compound  symmetry  system  method  remark  log₁₀ c$_v$ for 50% P trapping at 100 °C (c$_v$ in vacancies per host atom)  log₁₀ c$_v$ for 50% P trapping at 400 °C (c$_v$ in vacancies per host atom)  log₁₀ c$_v$ for 50% P trapping at 800 °C (c$_v$ in vacancies per host atom)
HfN (hafnium nitride)  Fm$\bar{3}$m  P bound to the Hf vacancy  PBEsol on rescaled r²SCAN geometries  not checked against measurements; the small cell strains the interstitial, raising its energy  -39.4  -22.1  -14.1
TiN (titanium nitride)  Fm$\bar{3}$m  P bound to the Ti vacancy  PBEsol on rescaled r²SCAN geometries  not checked against measurements; the small cell strains the interstitial, raising its energy  -84.4  -46.9  -29.6
AuAl$_2$ (purple plague)  Fm$\bar{3}$m  P bound to the Al vacancy  RPBE on rescaled r²SCAN geometries  not checked against measurements; the lowest interstitial has a host atom off its site, which may take a high barrier to reach; in the undisturbed crystal it would dissolve less, bind to vacancies more strongly and perhaps move faster  -26.2  -14.3  -8.8
CoSi (cobalt monosilicide)  P2$_1$3  P bound to the Co vacancy  RPBE on rescaled r²SCAN geometries  not checked against measurements  -41.8  -23.1  -14.5
Ru2Al3  I4/mmm  P trapped at a vacancy of Ru  RPBE on rescaled r²SCAN geometries  not checked against measurements  -52.6  -29.5  -18.8